[HSEsol] Pb4S3Te (Fmmm) (remark: doubtful: the cell's symmetry or starting geometry may have kept it from a lower structure): calculated bandgap energy = 0.56 eV
[HSE] (1 1 0)-oriented PdRb2Cl3I surface (Amm2), 6.2 Å thick: ionisation energy = 6.21 eV
[optB88-vdW] (1 1 0)-oriented monoclinic ZrO2 surface, 7.3 Å thick (remark: doubtful: it includes the strain energy of another functional's geometry): surface formation energy = 1.55 J m⁻²; vs expt.: ZrO2 (monoclinic, P21/c): mean surface energy 1.9 J/m² (surface enthalpy, derived from calorimetric data)
[EV93] ZrTeS4 (P2/m), sheet, 2 layers: ionisation energy = 5.62 eV